Simulation summary

GdMo5O8 (P21/c) / r2SCAN+U / maximum atomic magnetic moment μ$_{max}$: 6.87 Bohr magnetons / net magnetization: 0.00 T / E(lowest non-FM order) − E(FM): -269 meV per magnetic atom
ThReCo (Imma) / DFT (r2SCAN) / maximum atomic magnetic moment μ$_{max}$: 1.52 Bohr magnetons / net magnetization: 0.00 T / magnitude of the spin polarization at the Fermi level: 0.00 % / E(lowest non-FM order) − E(FM): -42 meV per magnetic atom
hexagonal U$_{3}$O$_{8}$ / DFT (r2SCAN) / maximum atomic magnetic moment μ$_{max}$: 0.61 Bohr magnetons / net magnetization: 0.00 T / magnitude of the spin polarization at the Fermi level: 0.00 % / E(lowest non-FM order) − E(FM): -4 meV per magnetic atom
calcium cobalt scandium oxide Ca$_{5}$Co$_{2}$Sc$_{2}$O$_{12}$ (#5) / r2SCAN+U (remark: the magnetic order is undecided) / maximum atomic magnetic moment μ$_{max}$: 1.02 Bohr magnetons / net magnetization: 0.00 T / E(lowest non-FM order) − E(FM): 0.0 meV per magnetic atom
magnesium vanadium oxide MgVO$_{3}$ (#2) / r2SCAN+U / maximum atomic magnetic moment μ$_{max}$: 0.75 Bohr magnetons / net magnetization: 0.00 T / E(lowest non-FM order) − E(FM): -9 meV per magnetic atom
SrMnVO5 (Pbam) / DFT (r2SCAN) / maximum atomic magnetic moment μ$_{max}$: 3.12 Bohr magnetons / net magnetization: 0.00 T / E(lowest non-FM order) − E(FM): -81 meV per magnetic atom
barium iron nitride BaFe$_{2}$N$_{2}$ (#15) / DFT (r2SCAN) / maximum atomic magnetic moment μ$_{max}$: 2.71 Bohr magnetons / net magnetization: 0.00 T / E(lowest non-FM order) − E(FM): -390 meV per magnetic atom
gadolinium aluminum tantalum oxide Gd$_{3}$AlTa$_{4}$O$_{12}$ (#6) / hybrid DFT (HSE06) (remark: the magnetic order is undecided) / maximum atomic magnetic moment μ$_{max}$: 6.86 Bohr magnetons / net magnetization: 0.33 T / E(lowest non-FM order) − E(FM): -1 meV per magnetic atom
GaCrTeO$_{6}$ (#102) / r2SCAN+U / maximum atomic magnetic moment μ$_{max}$: 2.43 Bohr magnetons / net magnetization: 0.00 T / E(lowest non-FM order) − E(FM): -2 meV per magnetic atom
SrV2O5 (Pmmn) / r2SCAN+U / maximum atomic magnetic moment μ$_{max}$: 0.71 Bohr magnetons / net magnetization: 0.00 T / E(lowest non-FM order) − E(FM): -16 meV per magnetic atom
Rb2Tl2HgMn5Te8 (Pccm) / r2SCAN+rVV10 / maximum atomic magnetic moment μ$_{max}$: 4.31 Bohr magnetons / net magnetization: 0.00 T / E(lowest non-FM order) − E(FM): -213 meV per magnetic atom
magnesium vanadium oxide Mg$_{2}$VO$_{4}$ (#141) / r2SCAN+U (remark: the magnetic order is undecided) / maximum atomic magnetic moment μ$_{max}$: 0.76 Bohr magnetons / net magnetization: 0.16 T / E(lowest non-FM order) − E(FM): 0.0 meV per magnetic atom
cobalt ruthenium boride Co$_{3}$RuB$_{4}$ (#6) / DFT (r2SCAN) / maximum atomic magnetic moment μ$_{max}$: 0.71 Bohr magnetons / net magnetization: 0.00 T / magnitude of the spin polarization at the Fermi level: 0.00 % / E(lowest non-FM order) − E(FM): -4 meV per magnetic atom
iron aluminum fluoride FeAlF$_{5}$ (#63) / r2SCAN+U / maximum atomic magnetic moment μ$_{max}$: 3.42 Bohr magnetons / net magnetization: 0.00 T / E(lowest non-FM order) − E(FM): -1 meV per magnetic atom
Ruddlesden–Popper Sr$_{3}$V$_{2}$O$_{7}$ (#139) / r2SCAN+U (remark: the magnetic order is undecided) / maximum atomic magnetic moment μ$_{max}$: 0.75 Bohr magnetons / net magnetization: 0.00 T
sodium iron oxide Na$_{2}$FeO$_{4}$ (#63) / r2SCAN+U / maximum atomic magnetic moment μ$_{max}$: 1.40 Bohr magnetons / net magnetization: 0.00 T / E(lowest non-FM order) − E(FM): -3 meV per magnetic atom